Calculations on the (100) orthorhombic CoSiZr surface in Pnma (thickness t = 6.4 Å) with HSE (remark: doubtful: it includes the strain energy of another functional's geometry) yield a surface energy of 2.4 J/m².
Calculations on the (11-20) hexagonal CMo2N2Ta surface in P-6m2 (thickness t = 5.8 Å) with GAM (remark: doubtful: it includes the strain energy of another functional's geometry) yield a surface energy of 2.5 J/m².
With GGA-PBEsol, we obtain for the (110) tetragonal Rh3Ru surface in P4/mmm (thickness t = 5.7 Å) a surface energy of 3.0 J/m².
With rMS-RPBEl, we obtain for the (11-20) surface of AgGaTe2 in R3m (4.4 Å film) (remark: doubtful: it includes the strain energy of another functional's geometry) a surface energy of 0.0 J/m².
Calculations on the (101) surface of ScTiP in P4/nmm (13.1 Å film) with r²SCAN yield a surface energy of 2.2 J/m².
With r²SCAN, we obtain for the (10-10) trigonal Al2Ir3Mn surface in P-3m1 (thickness t = 14.7 Å) a surface energy of 2.6 J/m².
Calculations on the (001) orthorhombic SnTi2 surface in Cmcm (thickness t = 6.6 Å) with HSE (remark: doubtful: it includes the strain energy of another functional's geometry) yield a surface energy of 1.8 J/m².
With MACE-MPA-0 (machine-learned potential), we obtain for the (11-20) surface of Sc3C in R-3m (4.9 Å film) a surface energy of 1.4 J/m².
Calculations on the (010) surface of Mg2C3 in C2/m (11.6 Å film) with DFT-LDA (remark: doubtful: it includes the strain energy of another functional's geometry) yield a surface energy of 0.9 J/m².
Calculations on the (010) monoclinic Al7Co2Fe2 surface in C2/m (thickness t = 11.1 Å) with r²SCAN yield a surface energy of 2.1 J/m².
With HSE, we obtain for the (100) tetragonal CGeSi surface in I41md (thickness t = 10.0 Å) (remark: doubtful: it includes the strain energy of another functional's geometry) a surface energy of 1.3 J/m².
With rev-vdW-DF2, we obtain for the (001) tetragonal N2ScY surface in I41/amd (thickness t = 7.0 Å) (remark: doubtful: it includes the strain energy of another functional's geometry) a surface energy of 1.3 J/m².
With r²SCAN, we obtain for the (010) monoclinic Al4NbNi2Ta surface in Cm (thickness t = 5.6 Å) a surface energy of 2.0 J/m².
With r²SCAN+rVV10, we obtain for the (100) monoclinic HNa2PZn surface in P21/m (thickness t = 12.0 Å) a surface energy of 0.4 J/m².
With MACE-MPA-0+D3(BJ) (machine-learned potential), we obtain for the (001) tetragonal O4SiTi surface in P-421m (thickness t = 5.7 Å) a surface energy of 1.0 J/m².
With DFT-LDA, we obtain for the (11-20) rhombohedral Al4Cu surface in R-3m (thickness t = 11.2 Å) (remark: doubtful: it includes the strain energy of another functional's geometry) a surface energy of 1.3 J/m².
With HSEsol, we obtain for the (001) monoclinic NbSi4Ti surface in C2/m (thickness t = 14.3 Å) (remark: doubtful: it includes the strain energy of another functional's geometry) a surface energy of 1.9 J/m².
Calculations on the (100) orthorhombic Hf2Rh3Zr3 surface in Immm (thickness t = 8.5 Å) with r²SCAN (remark: doubtful: it includes the strain energy of another functional's geometry) yield a surface energy of 2.1 J/m².
With EAM (force field), we obtain for the (110) surface of Ta5Mo4Pt in P4/mmm (4.6 Å film) a surface energy of 2.1 J/m².
Calculations on the (110) tetragonal Ru3Ti5 surface in P4/mmm (thickness t = 8.6 Å) with r²SCAN yield a surface energy of 2.4 J/m².
With r²SCAN, we obtain for the (11-20) trigonal Al3Cu2Ta3 surface in P3m1 (thickness t = 4.4 Å) a surface energy of 1.7 J/m².
With r²SCAN, we obtain for the (001) tetragonal AuZr8 surface in I4/mmm (thickness t = 4.2 Å) a surface energy of 1.4 J/m².
Calculations on the (10-10) hexagonal PoTi surface in P63/mmc (thickness t = 6.5 Å) with GGA-PBEsol yield a surface energy of 0.2 J/m².
Calculations on the (010) surface of MgCdTe2 in Cm (9.2 Å film) with BLYP (remark: doubtful: it includes the strain energy of another functional's geometry) yield a surface energy of 0.2 J/m².